Computed values

We ran r2SCAN meta-GGA on vacancy-mediated Li diffusion in NbB2 (P6/mmm) (Nb-site substitutional–vacancy pair, vacancy also on the Nb site) and found that its Bader charge of Li in the lowest-energy configuration is 0.88 e, its magnetic moment of the lithium atom in the minimum-energy configuration is 0 Bohr magnetons, its defect relaxation volume in the ground state is -7.3 Å³, its shortest Li-B distance in the lowest-energy state is 2.41 Å and its shortest Li-Nb distance in the lowest-energy state is 3.09 Å.